When CsCl-type ScRh is calculated with r2SCAN meta-GGA, the Sc RMS displacement per axis at 0 K is 0.044 Å and the Rh RMS displacement per axis at 0 K is 0.036 Å.